Na2Ag2Br5 [Ima2, #46]; r2SCAN+rVV10; average Na Bader charge: 0.88 e; average Ag Bader charge: 0.57 e; average Br Bader charge: -0.58 e
K3Np2O7 [P-1, #2]; r2SCAN+U; calculated minimum vertical gap between the valence and conduction bands: 1.77 eV; calculated fundamental gap including spin–orbit effects: 1.39 eV
Ca4RhAg [C2/c]; r²SCAN; DOS(E_F): 0.55 per eV per atom
Ca2Pt3AuSi4 [P-4m2, #115]; r²SCAN; Ca 3d PDOS at E_F (states/eV/Ca atom): 0.33; Pt 5d PDOS at E_F (states/eV/Pt atom): 0.24; Au 5d PDOS at E_F (states/eV/Au atom): 0.14; Si 3p PDOS at E_F (states/eV/Si atom): 0.40
Zr5BiP2 [I4/mcm, #140]; r²SCAN; average Zr Bader charge: 1.09 e; average Bi Bader charge: -1.72 e; average P Bader charge: -1.87 e
Zr3GeO8 [I-42m, #121]; r²SCAN; single-crystal elastic constant C11: 394 GPa; single-crystal elastic constant C12: 195 GPa; single-crystal elastic constant C13: 118 GPa; single-crystal elastic constant C33: 340 GPa; single-crystal elastic constant C44: 28.3 GPa; single-crystal elastic constant C66: 99.3 GPa
WCrRhIr [Pmmm, #47]; r²SCAN; avg. Bader vol. (W): 13.7 Å3; avg. Bader vol. (Cr): 9.6 Å3; avg. Bader vol. (Rh): 15.1 Å3; avg. Bader vol. (Ir): 17.5 Å3
K5NpO4(O2)2 [I-4, #82]; r²SCAN; density of states effective mass for electrons: 32 mₑ; N_c at room temperature: 4.5e+21 cm⁻³; ΔE to next CB: 0.63 eV; valence-band hole effective mass: 22 mₑ; hole DOS mass m_dh: 21 mₑ; hole effective density of states (Nv) at room temperature: 2.4e+21 cm⁻³
BaGaN [C2/m, #12]; r²SCAN; net magnetization: 0.00 μB per atom
Gd3Mg2Au3Al [Amm2], 155Gd Mössbauer spectrum; r²SCAN; ⟨δ⟩ relative to the SmPd3 source: 0.31 mm/s
Sr2Pd4GeBi3 [P-4m2, #115]; r²SCAN; ε′(633 nm): -7.8; ε″(633 nm): 7.5
Li3Tl3CrBr8 [C2/m]; r2SCAN+U+rVV10; electron band mass: 2.60 mₑ